At the r2SCAN+D3(BJ) level, monoclinic ZrTiTe6 (space group Pm) shows an E_form of -0.71 eV per atom.
At the SG4 level, hR24-WB3 shows a volume of 9.1 Å^3/atom.
At the r2SCAN meta-GGA level, tetragonal Fe7CoN2 (space group I4/mmm) shows an E_form of -0.05 eV per atom.
At the HSE06 hybrid DFT level, orthorhombic MoAu3 (space group Pmmn) (remark: doubtful) shows an E_form of 0.34 eV per atom.
At the DFT (PBEsol) level, tetragonal CaScGa (space group P4/nmm) shows a basal-plane ρλ of 30.47 10⁻¹⁶ Ω m², a c-axis resistivity–mean free path product of 59.63 10⁻¹⁶ Ω m², a Poisson's ratio (Hill) of 0.307, an isotropic aggregate VP of 4.524 km s⁻¹, a transverse wave speed cT in a polycrystalline solid of 2.387 km s⁻¹ and a θD from elastic constants of 270.6 K.
According to HSE06 hybrid DFT, L12 MnNi3 (space group Pm-3m) (-2% uniaxial strain along [001]) has a theoretical band gap of 0.00 eV. When unstrained MnNi3 (ordered fcc, Pm-3m) is measured, the band gap is 0 eV (metallic, no gap).
According to rVV10, GaCl2I (space group C2/m) (at 4.5 GPa) has a theoretical band gap of 2.37 eV.
At the DFT (PBEsol) level, orthorhombic NbRu (space group Cmmm) shows a near-Fermi-level density of states (DOS, window half-width ≈ 0.2 eV) of 1.037 states/eV per atom, a mean Fermi velocity ⟨vF⟩ of 4.096 10⁵ m/s, a Drude plasma energy ħω_p averaged over directions of 6.168 eV and a direction-averaged resistivity scaling figure of merit (ρ0λ) of 6.386 10⁻¹⁶ Ω m².
At the HISS level, tetragonal LaAgSb (space group I4_1md) shows a near-Fermi-level density of states (DOS, window half-width ≈ 0.2 eV) of 0.474 states/eV per atom.
According to r2SCAN meta-GGA, hexagonal Rb2Ag2SeTe (space group P-6m2) (-1% biaxial strain parallel to (10-10)) (remark: without LO-TO splitting) has a top zone-centre optical mode of 158 cm-1.
At the DFT (PBEsol) level, ZnGa (space group R-3m) shows a D_calc of 7.068 g/cm³, an average nearest-neighbour interatomic distance of 2.657 angstrom, an a-axis length of 3.025 angstrom, a lattice constant c of 12.01 angstrom and an avg. NN distance at the Zn site (12 neighbors) of 2.841 angstrom.
At the rev-vdW-DF2 level, trigonal Se (+3% biaxial strain parallel to (0001)) shows an energy relative to the unstrained structure of 3.305 meV/atom and a ⟨σ∥⟩ (tension positive) of 0.726 GPa.
According to rSCAN, Rb2PtC2 (space group P-3m1) (on the lattice of Cs2PtC2) has a theoretical band gap of 1.09 eV.
According to PET-OMat-S (machine-learned potential), hexagonal Y3IrPd2Al3 (space group P-62m) has a lowest zone-centre optic mode frequency (negative when imaginary) of 86.66 cm-1.
According to r2SCAN meta-GGA, tetragonal Cs2MoOF5 (space group I4mm) (-1.2% biaxial strain parallel to (001)) has a total magnetic moment per atom of 0.11 μ_B/atom.
At the HSE06 hybrid DFT level, CaCd3 (space group Pm-3m) (on the lattice of CaIn3) shows a near-Fermi-level density of states (DOS, window half-width ≈ 0.2 eV) of 0.479 states/eV per atom and a mean Fermi velocity ⟨vF⟩ of 9.058 10⁵ m/s.